Computed values

At the ωB97X-D3(BJ) level, the gas-phase protolysis Zn(CH3)2 + HCl → Zn(CH3)Cl + CH4 shows a d(Zn-C) for the reacting bond of reactant 1 of 1.94 Å, a Mayer bond order of the reacting Zn-C bond in the first reactant of 1.01, a Hirshfeld charge of Zn in the first reactant of 0.48 e, a r(H-Cl) for the reacting bond of reactant 2 of 1.28 Å and a Mayer bond index for the H-Cl bond that reacts in the second reactant of 0.99.
At the ωB97X-D3(BJ) level, gaseous ZnMe (name: methylzinc) shows an internuclear separation R(Zn–C) of 2.018 Å.
According to ωB97X-D3(BJ), gaseous ZnMe(hmds)⁻ (doublet, anion of: (bis(trimethylsilyl)amido)(methyl)zinc) (remark: the ion is at best metastable) has a distance from central Zn to ligand C of 2.039 Å, an internuclear separation R(Zn–N) of 2.003 Å and a C–Zn–N angle of 119 degrees.
At the ωB97X-D3(BJ) level, the gas-phase reaction Zn(CH₃)₂ + HI → Zn(CH₃)I + CH₄ shows a d(Zn-C) for the reacting bond of reactant 1 of 1.94 Å, a Mayer bond order of the reacting Zn-C bond in the first reactant of 1.01, a Hirshfeld charge of Zn in the first reactant of 0.48 e, a r(H-I) for the reacting bond of reactant 2 of 1.61 Å and a Mayer bond index for the H-I bond that reacts in the second reactant of 0.99.
According to ωB97X-D3(BJ), gaseous Zn(iPr)⁺ (singlet, cation of: isopropylzinc) has a distance from central Zn to ligand C of 2.077 Å.
According to PBE0-D3(BJ), gaseous ZnEt2(OMe2) has a Zn-C internuclear separation (center-ligand) of 1.953 Å, a Zn-O internuclear separation (center-ligand) of 2.468 Å, an IAO partial charge of the central Zn atom of 1.18 e and a net Bader charge on the Zn center of 0.85 e.
At the PBE0-D3(BJ) level, gaseous [ZnEtCl]2 shows a Zn-C internuclear separation (center-ligand) of 1.944 Å, a shortest Zn-Cl bond length (center to ligand) of 2.291 Å, a longest Zn-Cl bond length, centre to ligand of 2.351 Å, an IAO partial charge of the central Zn atom of 1.24 e, a net Bader charge on the Zn center of 0.96 e and an internuclear distance between the central atoms of 3.231 Å.
At the ωB97X-D3(BJ) level, the Zn(CH₃)₂ + HCOOH → Zn(HCOO)(CH₃) + CH₄ TS (protolysis, gas phase) (singlet path) shows a Zn···C separation in the bond undergoing cleavage of 2.11 Å, a breaking-bond Zn-C MBO of 0.63, a H···O separation in the bond undergoing cleavage of 1.21 Å, a breaking-bond H-O MBO of 0.49, a Zn···O separation in the nascent bond of 2.04 Å and a forming-bond Zn-O Mayer BO of 0.41.
According to ωB97X-D3(BJ), the exchange reaction Zn(CH₃)₂(g) + SiH₂Cl₂(g) → Zn(CH₃)Cl(g) + SiH₂ClCH₃(g) has a d(Zn-C) for the reacting bond of reactant 1 of 1.94 Å, a Mayer bond order of the reacting Zn-C bond in the first reactant of 1.01, a Hirshfeld charge of Zn in the first reactant of 0.48 e, a r(Si-Cl) for the reacting bond of reactant 2 of 2.04 Å, a Mayer bond index for the Si-Cl bond that reacts in the second reactant of 1.18 and a Hirshfeld charge at the Si center of the second reactant of 0.35 e.
At the PBE0-D3(BJ) level, gaseous [ZnMe(OH)]2 shows a Zn-C internuclear separation (center-ligand) of 1.931 Å, a Zn-O internuclear separation (center-ligand) of 1.942 Å, an IAO partial charge of the central Zn atom of 1.34 e, a net Bader charge on the Zn center of 1.07 e and an internuclear distance between the central atoms of 3.005 Å.
According to PBE0-D3(BJ), gaseous ZnEt2(OH2) has a Zn-C internuclear separation (center-ligand) of 1.957 Å, a Zn-O internuclear separation (center-ligand) of 2.428 Å, an IAO partial charge of the central Zn atom of 1.19 e and a net Bader charge on the Zn center of 0.85 e.
According to ωB97X-D3(BJ), gaseous ZnEt(SiMe3) (name: ethyl(trimethylsilyl)zinc) has a distance from central Zn to ligand C of 1.969 Å, an internuclear separation R(Zn–Si) of 2.375 Å and a C–Zn–Si angle of 179 degrees.
At the ωB97X-D3(BJ) level, gaseous ZnEt(OSiH3) (name: ethyl(siloxo)zinc) shows a distance from central Zn to ligand C of 1.932 Å, an internuclear separation R(Zn–O) of 1.772 Å and a C–Zn–O angle of 178 degrees.
According to ωB97X-D3(BJ), gaseous ZnMe(O2CH)⁺ (doublet, cation of: (formato)(methyl)zinc) has a distance from central Zn to ligand C of 2.192 Å, a distance from the Zn centre to the nearest ligand O atom of 1.971 Å, a longest center-to-ligand Zn–O distance of 1.976 Å, a smallest C–Zn–O valence angle of 144 degrees, a maximum C-Zn-O angle of 149 degrees and a θ_O-Zn-O of 68 degrees.
At the ωB97X-D3(BJ) level, the saddle point for gas-phase formation of Zn(SiF₂CH₃)(CH₃) from Zn(CH₃)₂ and SiF₂ by insertion (singlet path) shows a Zn···C separation in the bond undergoing cleavage of 2.10 Å, a breaking-bond Zn-C MBO of 0.61, a Zn···Si separation in the nascent bond of 2.37 Å, a forming-bond Zn-Si Mayer BO of 0.71, a Si···C separation in the nascent bond of 2.38 Å and a forming-bond Si-C Mayer BO of 0.49.